DFT results

According to r2SCAN, Sc2RuNi (Fm-3m) has a volume of 15.9 Å³ per atom.
According to r2SCAN, SiGe₇O₁₆ (#1) has a volume of 12.9 Å³ per atom.
According to LDA, ScInS₂ (#194) has a volume of 20.7 Å³ per atom.
At the BLYP level, LaIrPt (#187) shows a volume of 24.2 Å³ per atom.